{"formula": "Ti4InGeC2 (11-20)", "sg": "P-6m2, hexagonal", "case": "6.2 Å slab", "xc": "r²SCAN", "electronic density of states near the Fermi level (within about 0.2 eV) [states/eV per atom]": 0.645}
{"formula": "Pt4Pd5Ge4 (1 0 1)", "sg": "I4/m, tetragonal", "case": "3.7 Å slab", "xc": "GGA-PBEsol", "electronic density of states near the Fermi level (within about 0.2 eV) [states/eV per atom]": 0.591}
{"formula": "RhZn", "sg": "Pm-3m", "case": "(110) surface, 10.5 Å film", "xc": "GGA-PBEsol", "remark": "doubtful: the k-mesh, or the interpolation on it, may be too coarse", "electronic density of states near the Fermi level (within about 0.2 eV) [states/eV per atom]": 0.931}
{"formula": "PtPd2Cu (0 0 1)", "sg": "Cmcm, orthorhombic", "case": "9.6 Å slab", "xc": "r²SCAN", "remark": "doubtful", "electronic density of states near the Fermi level (within about 0.2 eV) [states/eV per atom]": 1.367}
{"formula": "Ag5Cu4", "sg": "P-3m1", "case": "(10-11) surface, 9.5 Å film", "xc": "r2SCAN+SOC", "electronic density of states near the Fermi level (within about 0.2 eV) [states/eV per atom]": 0.276}
{"formula": "Ta2WGe3Si3", "sg": "C2, monoclinic", "xc": "OFR2", "electronic density of states near the Fermi level (within about 0.2 eV) [states/eV per atom]": 0.259}
{"formula": "BaPd2Ga", "sg": "Pmmn", "case": "(010) surface, 13.9 Å film", "xc": "GGA-PBEsol", "electronic density of states near the Fermi level (within about 0.2 eV) [states/eV per atom]": 0.470}
{"formula": "Pt2PdGe4", "sg": "R-3m, rhombohedral", "xc": "GGA-PBEsol", "electronic density of states near the Fermi level (within about 0.2 eV) [states/eV per atom]": 0.339, "G_Hill [GPa]": 31.99, "E_VRH [GPa]": 89.20, "elastic stiffness c11 [GPa]": 173.0, "elastic stiffness c12 [GPa]": 133.6, "elastic stiffness c13 [GPa]": 97.23}
{"formula": "CaBi (1 1 0)", "sg": "P4/mmm, tetragonal", "case": "10.5 Å slab", "xc": "GGA-PBEsol", "remark": "doubtful", "electronic density of states near the Fermi level (within about 0.2 eV) [states/eV per atom]": 0.293}
{"formula": "YScSn (1 0 1)", "sg": "P4/nmm, tetragonal", "case": "7.7 Å slab", "xc": "GGA-PBEsol", "electronic density of states near the Fermi level (within about 0.2 eV) [states/eV per atom]": 1.693}
{"formula": "PtNiO2 (11-20)", "sg": "R-3m, rhombohedral", "case": "4.3 Å slab", "xc": "GGA-PBEsol", "remark": "not the ground state", "electronic density of states near the Fermi level (within about 0.2 eV) [states/eV per atom]": 0.657, "spin polarization P close to the Fermi level [%]": 1.30, "maximum atom-resolved spin moment [μ_B]": 0.839}
{"formula": "V2TaNb2C5 (1 1 0)", "sg": "C2/m, monoclinic", "case": "11.6 Å slab", "xc": "r2SCAN+rVV10", "electronic density of states near the Fermi level (within about 0.2 eV) [states/eV per atom]": 0.407}
{"formula": "Ti4Nb4Ir", "sg": "I4/mmm", "case": "(100) surface, 9.6 Å film", "xc": "HSEsol", "electronic density of states near the Fermi level (within about 0.2 eV) [states/eV per atom]": 0.688}
{"formula": "TaNb4CN4", "sg": "I4mm", "case": "(110) surface, 8.8 Å film", "xc": "r²SCAN", "electronic density of states near the Fermi level (within about 0.2 eV) [states/eV per atom]": 0.440}
{"formula": "ScCoPtGa", "sg": "F-43m, cubic", "xc": "r²SCAN", "electronic density of states near the Fermi level (within about 0.2 eV) [states/eV per atom]": 0.256, "Fermi velocity averaged over the Fermi surface [10⁵ m/s]": 6.387, "spin polarization P close to the Fermi level [%]": 64.28, "maximum atom-resolved spin moment [μ_B]": 1.386}
{"formula": "MnCoPtAl (1 1 0)", "sg": "F-43m, cubic", "case": "6.3 Å slab", "xc": "GGA-PBEsol", "electronic density of states near the Fermi level (within about 0.2 eV) [states/eV per atom]": 0.793, "maximum atom-resolved spin moment [μ_B]": 3.628}
{"formula": "Hf3IrAl3Si2 (10-10)", "sg": "P-62m, hexagonal", "case": "5.7 Å slab", "xc": "MGGAC", "electronic density of states near the Fermi level (within about 0.2 eV) [states/eV per atom]": 0.369}
{"formula": "VNi2Al3 (1 1 0)", "sg": "P4/mmm, tetragonal", "case": "3.9 Å slab", "xc": "GGA-PBEsol", "electronic density of states near the Fermi level (within about 0.2 eV) [states/eV per atom]": 0.745}
{"formula": "Sr2Sb2Te", "sg": "I4/mmm, tetragonal", "xc": "r²SCAN", "remark": "doubtful", "electronic density of states near the Fermi level (within about 0.2 eV) [states/eV per atom]": 0.102}
{"formula": "Ir2Zn2B (1 0 0)", "sg": "P4/mbm, tetragonal", "case": "5.7 Å slab", "xc": "GGA-PBEsol", "electronic density of states near the Fermi level (within about 0.2 eV) [states/eV per atom]": 0.515}
{"formula": "Sc3Te4", "sg": "C2/m, monoclinic", "xc": "HSE", "electronic density of states near the Fermi level (within about 0.2 eV) [states/eV per atom]": 0.389}
{"formula": "Ag2H2F5 (0 1 0)", "sg": "Immm, orthorhombic", "case": "4.8 Å slab", "xc": "r²SCAN", "electronic density of states near the Fermi level (within about 0.2 eV) [states/eV per atom]": 0.531}
{"formula": "BaAuO2", "sg": "R-3m", "case": "(11-20) surface, 8.4 Å film", "xc": "r²SCAN", "electronic density of states near the Fermi level (within about 0.2 eV) [states/eV per atom]": 1.641}
{"formula": "Ta6W5Mo (0 1 0)", "sg": "Immm, orthorhombic", "case": "6.8 Å slab", "xc": "HISS", "electronic density of states near the Fermi level (within about 0.2 eV) [states/eV per atom]": 0.694}